Calculated properties

CaAl2S2Se2 (space group Cccm, orthorhombic), neutral Ca vacancy defect (VCa), supercell size: 56 atoms
functional: DD-PBE0
calculated widest gap in the density of states around E_F: 3.837 eV
largest local spin magnetic moment μ_spin: 0.100 μ_B

Ba3Al2Ge4 (space group C2/m, monoclinic)
functional: PBEsol
length of lattice vector a: 12.92 angstrom
cell length b: 4.327 angstrom
unit cell dimension c: 8.996 angstrom
ρ: 5.293 g/cm^3
avg. NN distance r_NN: 2.811 angstrom
angle between the a and c axes of the conventional cell: 109.3 °

KLiPdCl6 (space group P312, trigonal), Br substitutional on Cl (BrCl), site fraction 1/36
functional: HSE06
length of lattice vector a: 6.395 angstrom
unit cell dimension c: 6.973 angstrom
mean dopant-site bond length (CN = 2): 2.586 angstrom
ΔV_atom/V_atom: 0.539 %

BaAu2GaAl (space group I-4m2, tetragonal), (100) facet, film 4.5 angstroms in thickness
functional: HSE06
calculated band-gap energy: 0.00 eV

Ba8Ga3FeSe4 (space group Cm, monoclinic)
functional: r2SCAN
magnetic moment per atom: 0.16 μ_B/atom

NdSeF (space group P4/nmm, tetragonal), (100) facet, film 8.0 angstroms in thickness
functional: PBEsol
E_surf: 0.76 J/m²

HfTi2MoN4 (space group P-3m1, trigonal), (11-20) facet, film 5.9 angstroms in thickness
functional: HISS
remark: doubtful: it includes the strain energy of another functional's geometry
E_surf: 2.11 J/m²

PtPd3 (space group I4/mmm, tetragonal), (100) facet, film 5.8 angstroms in thickness
functional: r2SCAN+SOC
near-Fermi-level density of states (DOS, window half-width ≈ 0.2 eV): 1.724 states/eV per atom

Cu (space group Fm-3m), Co substituting for Cu, 12.5% Co
functional: r2SCAN
degree of spin polarisation around E_F: -15.80 %
net spin magnetic moment per cell: 1.8 μ_B
largest local spin magnetic moment μ_spin: 1.867 μ_B

La2RuSi (space group R3m, rhombohedral), neutral Ru self-interstitial (Ru_i), 28-atom simulation cell, with respect to the elemental phases
functional: PBEsol
energy of formation: -0.10 eV

La3AgAl3Ge2 (space group P-62m), (10-10) surface, 18.9 Å film
functional: HSE06
calculated band-gap energy: 0.00 eV

Mn4ZnN3 (space group P63/mmc, hexagonal)
functional: MACE-MPA-0 (machine-learned potential)
Hill shear modulus: 97.22 GPa
aggregate Young's modulus Y (VRH): 231.4 GPa
single-crystal elastic constant C11: 264.9 GPa
single-crystal elastic constant C12: 63.81 GPa
single-crystal elastic constant C13: 63.40 GPa
single-crystal elastic constant C33: 214.6 GPa

NpOS (space group P4/nmm, tetragonal)
functional: PBEsol+SOC
remark: doubtful
near-Fermi-level density of states (DOS, window half-width ≈ 0.2 eV): 1.571 states/eV per atom

PrRuSi (space group P4/nmm, tetragonal), Zr substitutional on Pr (ZrPr), site fraction 1/8
functional: PBEsol
substitution energy E_sub: 0.23 eV

CrNi14Cu (space group P4/mmm, tetragonal), neutral Ni vacancy defect (VNi) (site 1 of 5), 32-atom simulation cell, with respect to the elemental phases
functional: PET-OMat-S (machine-learned potential)
energy of formation: 1.47 eV

Ta3Si (space group I-4, tetragonal)
functional: LDA
near-Fermi-level density of states (DOS, window half-width ≈ 0.4 eV): 0.682 states/eV per atom

FeCo2Pt5Ni2 (space group P4/mmm, tetragonal), (110) facet, film 5.7 angstroms in thickness
functional: HSE06
calculated band-gap energy: 0.00 eV

Y4CoPd (space group C2/c, monoclinic), (010) facet, film 13.1 angstroms in thickness
functional: r2SCAN+rVV10
workfunction: 3.14 eV

LaIrSb (space group P-62m), (10-10) surface, 19.4 Å film
functional: optB88-vdW
remark: doubtful: it includes the strain energy of another functional's geometry
E_surf: 1.10 J/m²

HfZr2S3Se3 (space group R3), sheet, 2 layers
functional: HSE06+D3
remark: doubtful
ionization potential: 6.45 eV

Ti3Ir2Zn3 (space group P-62m, hexagonal), (10-10) facet, film 6.0 angstroms in thickness
functional: PBEsol
E_surf: 2.42 J/m²

Cd3HgZnS5 (space group R3m, rhombohedral), (11-20) facet, film 4.1 angstroms in thickness
functional: PBEsol
ionization potential: 5.89 eV

SrP2 (space group P21/c), As substituting for P (site 2 of 3), 1 in 24
functional: PBEsol
substitution energy E_sub: 0.17 eV

Sr2Ca6Ir (space group Fm-3m, cubic)
functional: TM
near-Fermi-level density of states (DOS, window half-width ≈ 0.4 eV): 0.928 states/eV per atom